{"formula": "HfZrO4", "sg": "P-4m2", "case": "-3% uniaxial strain along [001]", "xc": "MACE-MPA-0+D3(BJ) (machine-learned potential)", "energy difference ΔE with respect to the unstrained lattice [meV per atom]": 10.14, "applied uniaxial stress (σ > 0 for tension) [GPa]": -9.968}
{"formula": "SnSi7", "sg": "R3", "case": "-4.5% biaxial strain in the (11-20) plane", "xc": "PET-OMat-S (machine-learned potential)", "energy difference ΔE with respect to the unstrained lattice [meV per atom]": 36.99, "direction-averaged in-plane stress σip (positive for tension) [GPa]": -6.958}
{"formula": "cubic Ti5SiN8", "sg": "F-43m", "case": "ε_biax = +2% in the (001) plane", "xc": "PET-MAD-S 1.6 (machine-learned potential)", "energy difference ΔE with respect to the unstrained lattice [meV per atom]": 9.657, "direction-averaged in-plane stress σip (positive for tension) [GPa]": 7.281}
{"formula": "hexagonal Ge3Si3N8", "sg": "P-6", "case": "-3% biaxial (0001) strain at constant perpendicular cell length", "xc": "DFT (PBEsol)", "energy difference ΔE with respect to the unstrained lattice [meV per atom]": 33.65, "direction-averaged in-plane stress σip (positive for tension) [GPa]": -16.19}
{"formula": "trigonal Mg4Se3Te", "sg": "P3m1", "case": "+0.8% uniaxial deformation along [1-100]", "xc": "DFT (PBEsol)", "energy difference ΔE with respect to the unstrained lattice [meV per atom]": 0.208, "applied uniaxial stress (σ > 0 for tension) [GPa]": 0.310}
{"formula": "Ag4TeO5", "sg": "P-1", "case": "-1% biaxial strain in the (010) plane", "xc": "SevenNet-l3i5 (machine-learned potential)", "energy difference ΔE with respect to the unstrained lattice [meV per atom]": 0.801, "direction-averaged in-plane stress σip (positive for tension) [GPa]": -0.802}
{"formula": "tetragonal Cd2SSe", "sg": "P-4m2", "case": "ε_biax = -2.4% in the (001) plane", "xc": "PET-OMAD-S (machine-learned potential)", "energy difference ΔE with respect to the unstrained lattice [meV per atom]": 4.297, "direction-averaged in-plane stress σip (positive for tension) [GPa]": -1.120}
{"formula": "GaCsS2-mC16", "sg": "C2/c", "case": "+2.4% biaxial (001) strain at constant perpendicular cell length", "xc": "DFT-LDA", "remark": "doubtful: it includes the strain energy of another functional's geometry", "energy difference ΔE with respect to the unstrained lattice [meV per atom]": 20.81}
{"formula": "tetragonal Ni3Co3Fe2", "sg": "P-4m2", "case": "+2.25% biaxial (001) strain at constant perpendicular cell length", "xc": "MEAM (force field)", "energy difference ΔE with respect to the unstrained lattice [meV per atom]": 14.73, "direction-averaged in-plane stress σip (positive for tension) [GPa]": 8.768}
{"formula": "trigonal WTaS2Se2", "sg": "P3m1", "case": "ε_biax = -1.5% in the (0001) plane", "xc": "rVV10", "energy difference ΔE with respect to the unstrained lattice [meV per atom]": 6.682, "direction-averaged in-plane stress σip (positive for tension) [GPa]": -3.509}
{"formula": "monoclinic PtIrMo4Nb2", "sg": "Pm", "case": "-1.6% uniaxial deformation along [010]", "xc": "PET-OMAD-S (machine-learned potential)", "energy difference ΔE with respect to the unstrained lattice [meV per atom]": 4.635, "applied uniaxial stress (σ > 0 for tension) [GPa]": -5.952}
{"formula": "hexagonal Li6PBi", "sg": "P-6m2", "case": "ε_biax = +1.5% in the (0001) plane", "xc": "PET-OMAD-S (machine-learned potential)", "energy difference ΔE with respect to the unstrained lattice [meV per atom]": 2.260, "direction-averaged in-plane stress σip (positive for tension) [GPa]": 1.333}
{"formula": "trigonal Al2RbKGe2O8", "sg": "P3", "case": "ε_biax = +1% in the (0001) plane", "xc": "DFT (PBEsol)", "energy difference ΔE with respect to the unstrained lattice [meV per atom]": 0.797, "direction-averaged in-plane stress σip (positive for tension) [GPa]": 1.027}
{"formula": "orthorhombic GeSi2O6", "sg": "C222", "case": "uniaxial ε_[001] = -2.25%, ε⊥ = 0", "xc": "rigid-ion Morse (force field)", "energy difference ΔE with respect to the unstrained lattice [meV per atom]": 4.259, "applied uniaxial stress (σ > 0 for tension) [GPa]": -4.087}
{"formula": "trigonal AlInN2", "sg": "P3m1", "case": "ε_biax = -1% in the (0001) plane", "xc": "DFT (PBEsol)", "energy difference ΔE with respect to the unstrained lattice [meV per atom]": 2.732, "direction-averaged in-plane stress σip (positive for tension) [GPa]": -3.283}
{"formula": "trigonal Al5Cu", "sg": "P-3m1", "case": "-1.5% uniaxial deformation along [0001]", "xc": "DFT (PBEsol)", "remark": "doubtful", "energy difference ΔE with respect to the unstrained lattice [meV per atom]": 2.270}
{"formula": "tetragonal Ni2Pt", "sg": "I4/mmm", "case": "-1.6% uniaxial deformation along [110]", "xc": "PET-OMat-S (machine-learned potential)", "energy difference ΔE with respect to the unstrained lattice [meV per atom]": 1.722, "applied uniaxial stress (σ > 0 for tension) [GPa]": -2.729}
{"formula": "monoclinic ZrCu", "sg": "Cm", "case": "+2.4% biaxial (100) strain at constant perpendicular cell length", "xc": "MACE-MPA-0 (machine-learned potential)", "energy difference ΔE with respect to the unstrained lattice [meV per atom]": 13.87, "direction-averaged in-plane stress σip (positive for tension) [GPa]": 4.993}
{"formula": "tetragonal MnSr2S4", "sg": "I4/mmm", "case": "ε_biax = +3.6% in the (001) plane", "xc": "DFT (PBEsol)", "remark": "doubtful", "energy difference ΔE with respect to the unstrained lattice [meV per atom]": 16.43}
{"formula": "tetragonal BST 50/50 (BaSrTi2O6)", "sg": "P4/mmm", "case": "-0.75% uniaxial deformation along [001]", "xc": "rigid-ion Morse (force field)", "energy difference ΔE with respect to the unstrained lattice [meV per atom]": 0.341, "applied uniaxial stress (σ > 0 for tension) [GPa]": -1.161}
{"formula": "hexagonal Zn3Ag", "sg": "P-6m2", "case": "ε_biax = +1.2% in the (0001) plane", "xc": "PET-OMAD-S (machine-learned potential)", "energy difference ΔE with respect to the unstrained lattice [meV per atom]": 1.760, "direction-averaged in-plane stress σip (positive for tension) [GPa]": 1.578}
{"formula": "orthorhombic NiPtW2", "sg": "Pmmm", "case": "ε_biax = +1% in the (001) plane", "xc": "EAM (force field)", "energy difference ΔE with respect to the unstrained lattice [meV per atom]": 2.355, "direction-averaged in-plane stress σip (positive for tension) [GPa]": 2.440}
{"formula": "tetragonal VTiHfN3", "sg": "I4mm", "case": "ε_biax = +1% in the (001) plane", "xc": "MACE-MPA-0 (machine-learned potential)", "energy difference ΔE with respect to the unstrained lattice [meV per atom]": 3.203, "direction-averaged in-plane stress σip (positive for tension) [GPa]": 4.864}
{"formula": "monoclinic NbTa3O10", "sg": "Pm", "case": "ε_biax = +2.4% in the (001) plane", "xc": "DFT-LDA", "energy difference ΔE with respect to the unstrained lattice [meV per atom]": 3.339, "direction-averaged in-plane stress σip (positive for tension) [GPa]": 1.205}